Computed values

HfZrNbN3 (P-6m2)
functional: r2SCAN+SOC
E_f: -1.7 eV per atom

Al3GaO4 (P1), +2.4% uniaxial strain along [001], other dimensions held
functional: evGW@r2SCAN
calculated bandgap energy: 4.8 eV

Ga3AlPN3 (Pm), +1.6% uniaxial strain along [100]
functional: PBEsol
remark: without LO-TO splitting
highest optical phonon frequency at Γ: 610 cm⁻¹

LuZrZn6 (P-6m2)
functional: LDA
remark: doubtful: it includes the strain energy of another functional's geometry
E_f: -0.3 eV per atom

Cu2HgGeSSe3 (Cm), at 2 GPa
functional: r2SCAN0
V/N: 22 Å^3/atom

MgIrAgIn (F-43m)
functional: AM05
V/N: 17 Å^3/atom

GeBr4 (I-42m)
functional: r2SCAN+D3(BJ)
remark: without LO-TO splitting
highest optical phonon frequency at Γ: 316 cm⁻¹

Sc6N3S2O (C2/m)
functional: r2SCAN+rVV10
V/N: 13 Å^3/atom

ordered Sn0.5Ge0.125Si0.375 (R3m), +4.5% shear strain between [1-100] and [0001]
functional: r²SCAN
minimum optical phonon frequency ω_min at the Γ point (imaginary modes negative): 30.26 cm⁻¹

Y3Cu3SiGe2 (P-62m)
functional: PET-OMat-S (machine-learned potential)
minimum optical phonon frequency ω_min at the Γ point (imaginary modes negative): 96.30 cm⁻¹

PtCuPTe2 (Cmc21)
functional: r²SCAN
V/N: 22 Å^3/atom

ordered In0.25Al0.75P (Amm2), on the lattice of InAl3As4
functional: PBEsol
calculated bandgap energy: 1.5 eV

Ta3Ti3N4 (P4mm), on the lattice of Ta3W3N4
functional: PBEsol
room-temperature resistivity: 37 μΩ·cm

BaPbZr2O6 (Imm2)
functional: PBEsol
V/N: 15 Å^3/atom

ordered Mg0.75Zn0.25O (Pmm2)
functional: DD-RSH-CAM
calculated bandgap energy: 5.5 eV

ZrIr2Cu (P4/mmm)
functional: LDA
density of states within about 0.2 eV of the Fermi energy: 0.800 states/eV per atom
Fermi velocity averaged over the Fermi surface: 3.270 10⁵ m/s